With r²SCAN, we obtain for monoclinic Ca₂ScVO₆ (P2₁/c, #14) a V–O nearest-neighbor distance of 1.87 Å, a Sc–O nearest-neighbor distance of 2.08 Å and a Ca–O nearest-neighbor distance of 2.34 Å.
Calculations on monoclinic HfNbTe₄ (P2/m, #10) with r2SCAN+rVV10 yield a Nb–Te nearest-neighbor distance of 2.82 Å and a Hf–Te nearest-neighbor distance of 2.86 Å.
Calculations on KCa2AtO6 (R3) with r²SCAN yield an At–O nearest-neighbor distance of 2.00 Å, a Ca–O nearest-neighbor distance of 2.27 Å and a K–O nearest-neighbor distance of 2.54 Å.
With r²SCAN, we obtain for ScNi2In (P63/mmc) a shortest Ni–Ni distance of 2.37 Å, a Sc–Ni nearest-neighbor distance of 2.61 Å and a Ni–In nearest-neighbor distance of 2.62 Å.
Calculations on orthorhombic KGdCuS₃ (Cmcm, #63) with r²SCAN yield a Cu–S nearest-neighbor distance of 2.28 Å, a Gd–S nearest-neighbor distance of 2.75 Å and a K–S nearest-neighbor distance of 3.28 Å.
With r²SCAN, we obtain for rhombohedral Sc₄Pt₂Au (R3̄m, #166) a Sc–Pt nearest-neighbor distance of 2.73 Å and a Sc–Au nearest-neighbor distance of 2.88 Å.
Calculations on tetragonal Mn₂O₂Se (I4/mmm, #139) with r²SCAN yield a Mn–O nearest-neighbor distance of 2.06 Å and a Mn–Se nearest-neighbor distance of 2.73 Å.
Calculations on triclinic C₁₀H₁₅NO₂ (P1̄, #2) with r2SCAN+rVV10 yield a C–H nearest-neighbor distance of 1.08 Å, an O–N nearest-neighbor distance of 1.25 Å, a C–N nearest-neighbor distance of 1.31 Å, a shortest C–C distance of 1.34 Å and a C–O nearest-neighbor distance of 1.47 Å.
With r²SCAN, we obtain for tetragonal CaNb₂Ir₂ (I4/mmm, #139) a Nb–Ir nearest-neighbor distance of 2.58 Å and a Ca–Ir nearest-neighbor distance of 3.41 Å.
Calculations on hexagonal Zr₅In₃S (P6₃/mcm, #193) with r²SCAN yield a Zr–S nearest-neighbor distance of 2.60 Å and a Zr–In nearest-neighbor distance of 2.98 Å.
With r2SCAN+U, we obtain for monoclinic MnPdAsO₆ (C2/c, #15) an As–O nearest-neighbor distance of 1.80 Å, a Mn–O nearest-neighbor distance of 1.96 Å and a Pd–O nearest-neighbor distance of 1.97 Å.
With r²SCAN, we obtain for MgAg5In2 (I4/mmm) a shortest Ag–Ag distance of 2.92 Å, an Ag–In nearest-neighbor distance of 2.92 Å and a Mg–Ag nearest-neighbor distance of 2.92 Å.
With r²SCAN, we obtain for hexagonal EuHgSn (P6₃mc, #186) a Hg–Sn nearest-neighbor distance of 2.93 Å and a Eu–Hg nearest-neighbor distance of 3.23 Å.
With r²SCAN, we obtain for triclinic CaCuF₆ (P1̄, #2) a Cu–F nearest-neighbor distance of 1.75 Å and a Ca–F nearest-neighbor distance of 2.27 Å.
Calculations on PdGa2Br8 (C2/m) with r2SCAN+rVV10 yield a Ga–Br nearest-neighbor distance of 2.27 Å and a Pd–Br nearest-neighbor distance of 2.46 Å.
With r2SCAN+rVV10, we obtain for Cs4Ti3S14 (C2/c) a shortest S–S distance of 2.07 Å, a Ti–S nearest-neighbor distance of 2.28 Å and a Cs–S nearest-neighbor distance of 3.38 Å.